Computed values

K2OPd2S7V2 (P21, no. 4) by r2SCAN+U+rVV10 -> shear modulus 9 GPa, Young's modulus 24 GPa
O2STh2 (P-3m1, no. 164) by r²SCAN -> shear modulus 66 GPa, Young's modulus 174 GPa
Cu3GeMg2 (P63/mmc, no. 194) by r²SCAN -> shear modulus 62 GPa, Young's modulus 155 GPa
Ga2KPt2Zn (P4/nmm, no. 129) by r2SCAN+rVV10 -> shear modulus 16 GPa, Young's modulus 43 GPa
CsSc4FeOsTe2 (Pmm2) by r²SCAN -> shear modulus 26 GPa, Young's modulus 64 GPa
Br2Cl8Ga2Hg3I14Sn6 (P-1, no. 2) by r²SCAN -> shear modulus 4 GPa, Young's modulus 10 GPa
Ag2NiO2 (R-3m, no. 166) by r2SCAN+U -> shear modulus 33 GPa, Young's modulus 92 GPa
Sc3ReC4 (Immm) by r²SCAN -> shear modulus 136 GPa, Young's modulus 333 GPa
AuBi3Ni (P21/m, no. 11) by r2SCAN+rVV10 -> shear modulus 18 GPa, Young's modulus 50 GPa
Al6Co3ScSi2 (P6/mmm, no. 191) by r²SCAN -> shear modulus 56 GPa, Young's modulus 147 GPa
Cu2LaO7Sr2 (I4/mmm, no. 139) by r²SCAN -> shear modulus 80 GPa, Young's modulus 202 GPa
N8Sr3 (P4/mmm, no. 123) by r2SCAN+rVV10 -> shear modulus 15 GPa, Young's modulus 40 GPa